Simulation summary

NbYO₄ [P2/c, no. 13], P2/c before relaxation
functional: PBEsol
shortest distance from Nb to another atom: 1.858 Å